{"compound": "second intermediate along the reaction coordinate for Si–Ge cleavage by OH⁻ in water (SiGe modeled as a Si(OH)₃-Ge(SiH₃)₃ cluster)", "system": "3 further explicit waters, etchant at 1 mol/L, associative path; at this point: with the bond broken and a new group on the center", "method": "B3LYP-D4/C-PCM", "length of the Si–Ge bond to the leaving group [Å]": 4.981}
{"compound": "intermediate in the aqueous oxidation of the Si-Ge bond of Si(GeH3)3-GeH3 (a cluster model of SiGe) by H2O2 with F⁻", "system": "3 further explicit waters, etchant at 1 mol/L, its parts already together, multistep oxidation; at this point: adduct", "method": "B3LYP-D4/C-PCM", "length of the Si–Ge bond to the leaving group [Å]": 2.575, "interatomic distance between Si and O in the new bond [Å]": 1.925, "angle of the new bond relative to the bond to the leaving group [°]": 175}
{"compound": "first transition state of Si-Ge bond scission in Si(OH)₃-GeH₃ (cluster model of SiGe) by acid hydrolysis with H₃O⁺ in water", "system": "3 further explicit waters, etchant at 1 mol/L, associative path; at this point: Si-O forms", "method": "B3LYP-D4/C-PCM", "length of the Si–Ge bond to the leaving group [Å]": 2.385, "imaginary frequency (absolute value) [cm^-1]": 80, "interatomic distance r(Si-O) for the developing bond [Å]": 2.232, "angle between the forming bond and the leaving-group bond [°]": 82}
{"compound": "TS1 for Si–Ge bond cleavage in Si(GeH₃)(OH)₂-GeH₃ (SiGe cluster model) by aqueous OH⁻", "system": "4 further explicit waters, etchant at 1 mol/L, associative path; at this point: Si-O forms", "method": "B3LYP-D4/C-PCM", "length of the Si–Ge bond to the leaving group [Å]": 2.424, "imaginary frequency (absolute value) [cm^-1]": 156, "interatomic distance r(Si-O) for the developing bond [Å]": 2.443, "angle between the forming bond and the leaving-group bond [°]": 176}
{"compound": "initial TS of Si–Ge bond oxidation in Si(GeH₃)(OH)₂–GeH₃ (SiGe cluster model) by HO₂⁻ in aqueous solution", "system": "no further explicit waters, etchant at 1 mol/L, multistep oxidation; at this point: Si-O forms and H transfer", "method": "B3LYP-D4/C-PCM", "length of the Si–Ge bond to the leaving group [Å]": 2.391, "imaginary frequency (absolute value) [cm^-1]": 129, "interatomic distance r(Si-O) for the developing bond [Å]": 2.469, "angle between the forming bond and the leaving-group bond [°]": 76}
{"compound": "first intermediate in the aqueous cleavage of the Si-Ge bond of SiH(GeH3)2-GeH3 (a cluster model of SiGe) by F⁻ with NH4⁺", "system": "3 further explicit waters, etchant at 1 mol/L, its parts already together, associative path; at this point: adduct", "method": "B3LYP-D4/C-PCM", "length of the Si–Ge bond to the leaving group [Å]": 2.395, "interatomic distance between Si and F in the new bond [Å]": 1.859, "angle of the new bond relative to the bond to the leaving group [°]": 91}
{"compound": "initial intermediate of water attack, assisted by H₃PO₄, on the Si-Ge bond in Si(OH)₃-GeH₃, a cluster model for SiGe, in aqueous solution", "system": "3 further explicit waters, etchant at 1 mol/L, associative path; at this point: adduct", "method": "B3LYP-D4/C-PCM", "length of the Si–Ge bond to the leaving group [Å]": 2.395}
{"compound": "first TS of OH⁻ cleaving the Si–Ge bond of Si(GeH₃)₃–GeH₃, a SiGe cluster, with N(CH₃)₄⁺ present, in aqueous solution", "system": "3 further explicit waters, etchant at 1 mol/L, its parts already together, associative path; at this point: Si-O forms", "method": "B3LYP-D4/C-PCM", "length of the Si–Ge bond to the leaving group [Å]": 2.470, "imaginary frequency (absolute value) [cm^-1]": 124, "interatomic distance r(Si-O) for the developing bond [Å]": 2.311, "angle between the forming bond and the leaving-group bond [°]": 179}